DFT results

* Ba2CrSbO6 (space group Fm-3m): PBEsol+DMFT maximum PM-phase persistent d-shell moment 2.946 Bohr magnetons, instantaneous d-shell moment (maximum over sites) 3.077 Bohr magnetons
* In₃Ga₂Al₂N₇ (space group I4̄m2, #119): HSE06 (remark: without LO-TO splitting) highest-frequency Γ mode without LO–TO splitting 758 1/cm
* Ga₄NP₃ (space group P3m1, #156): MACE-MPA-0 (machine-learned potential) mean atomic volume 18.6 Å^3/atom
* TaPd₅ (space group Cmmm, #65), ε_biax = +0.8% in the (010) plane: r2SCAN cell length a 3.983 Å, lattice parameter b 11.52 Å, c 3.994 Å, calculated density 12.93 g cm⁻³, mean nearest-neighbor separation 2.720 Å, minimum first-shell distance around Ta 2.708 Å
* K₄HClBr₂ (space group P2/m, #10), ε_biax = +1.5% in the (001) plane: M06-SX theoretical lowest direct band-gap energy E_dir 5.151 eV
* LiFeCl₆ (space group P1̄, #2): PBEsol magnetization M 0.00 μB/atom
* B₈P₅Sb₃ (space group Pm, #6): HSE06 theoretical lowest direct band-gap energy E_dir 0.843 eV
* Ba₃SrCa₄Sn₄ (space group Pm, #6): HSE06 average distance between Ba and its 16 nearest neighbours 4.092 Å, average distance between Sr and its 16 nearest neighbours 4.068 Å
* MgHg6Te7 (space group R3m), -1.6% uniaxial strain along [0001]: r2SCAN theoretical E_gap 0.00 eV
* Ti2Mo2CN3 (space group Imm2): PBEsol ΔE_f -0.98 eV per atom
* Al4SbAs3 (space group P21): r2SCAN+D4 hole eff. mass (directional harmonic avg.) 0.176 mₑ, E_mix (ref. AlAs and AlSb, both Pa3̄) 22.01 meV atom⁻¹
* NaIn3P2Te2 (space group P-4m2), -3% biaxial strain in the (001) plane, other dimensions held: r2SCAN theoretical lowest direct band-gap energy E_dir 1.034 eV
* ordered Ge₀.₆₂₅Si₀.₃₇₅ (space group Amm2, #38): HSE06 (remark: without LO-TO splitting) highest-frequency Γ mode without LO–TO splitting 473 1/cm
* HfSSe (space group P3m1, #156), ε_biax = +2% in the (0001) plane: PET-OMAD-S+D3(BJ) (machine-learned potential) lowest zone-center optical phonon frequency (negative if imaginary) 20.84 1/cm
* HfTiN (space group Cmmm, #65): HSEsol DOS within ~0.4 eV of E_F 0.334 states/eV per atom, ω_max(Γ) of the simulation cell 629.3 1/cm
* Cd₂Zn₂S₃Te (space group R3m, #160): LDA mean atomic volume 23.4 Å^3/atom